monoclinic gadolinium orthotantalate (GdTaO₄) in P2/c, No. 13, +3% shear strain between [010] and [100] by PET-OMat-S (machine-learned potential) => elastic strain energy 2.299 meV atom⁻¹, stress in shear 1.885 GPa
trigonal Al₆P₂AsSb₃ in P3m1, No. 156, -1.5% biaxial strain in the (11-20) plane by vdW-DF3-opt2 => elastic strain energy 4.646 meV atom⁻¹, average in-plane stress (tensile positive) -1.945 GPa
Ta2CN in P3m1, -3% biaxial strain in the (0001) plane by r²SCAN (remark: doubtful) => elastic strain energy 24.47 meV atom⁻¹
orthorhombic Rh₂Ni₃ in Immm, No. 71, -1.5% biaxial strain in the (100) plane, other dimensions held by SevenNet-l3i5 (machine-learned potential) => elastic strain energy 9.590 meV atom⁻¹, average in-plane stress (tensile positive) -8.547 GPa
CdPb2S3 in Immm, -0.8% biaxial strain in the (001) plane by SevenNet-l3i5 (machine-learned potential) => elastic strain energy 0.991 meV atom⁻¹, average in-plane stress (tensile positive) -0.800 GPa
τ-MnAl in P4/mmm, -1% uniaxial strain along [100] by HSE (remark: doubtful) => elastic strain energy 0.925 meV atom⁻¹, σ_uniaxial (tensile > 0) -1.828 GPa
orthorhombic Sc₂S₂Te in Immm, No. 71, +4.5% biaxial strain in the (100) plane by DFT-LDA => elastic strain energy 35.28 meV atom⁻¹, average in-plane stress (tensile positive) 5.057 GPa
chalcopyrite silver thioaluminate, -1.2% biaxial strain in the (110) plane by GGA-PBEsol => elastic strain energy 2.104 meV atom⁻¹, average in-plane stress (tensile positive) -1.335 GPa
orthorhombic V₂MoO₈ in Cmm2, No. 35, -2% biaxial strain in the (001) plane by CHGNet 0.3.0 (machine-learned potential) => elastic strain energy 8.157 meV atom⁻¹, average in-plane stress (tensile positive) -4.294 GPa
cubic CsRbNaAlH₆ in F4̄3m, No. 216, -1% biaxial strain in the (001) plane by AM05 => elastic strain energy 0.433 meV atom⁻¹, average in-plane stress (tensile positive) -0.464 GPa
hexagonal silicon(IV) oxide (SiO₂) in P6₃22, No. 182, +2.4% uniaxial strain along [0001] by AM05 => elastic strain energy 6.078 meV atom⁻¹, σ_uniaxial (tensile > 0) 5.175 GPa
FeSi in Pm-3m, -2% biaxial strain in the (110) plane by HSE12s => elastic strain energy 13.35 meV atom⁻¹, average in-plane stress (tensile positive) -11.46 GPa
trigonal AlBPSb in P3m1, No. 156, +1% biaxial strain in the (0001) plane by SevenNet-l3i5 (machine-learned potential) => elastic strain energy 1.726 meV atom⁻¹, average in-plane stress (tensile positive) 1.373 GPa
Sn2GePb5 in Pm, +3% biaxial strain in the (001) plane by HSE03 (remark: doubtful) => elastic strain energy 14.14 meV atom⁻¹
Ba4Hf3O10 in I4/mmm, +2.25% shear strain between [100] and [001] by r2SCAN+D3(BJ)-ATM+SOC => elastic strain energy 1.551 meV atom⁻¹, stress in shear 1.437 GPa
CaCdZn2S4 in Amm2, +1.5% uniaxial strain along [100] by PET-MAD-S 1.6 (machine-learned potential) => elastic strain energy 0.956 meV atom⁻¹, σ_uniaxial (tensile > 0) 0.858 GPa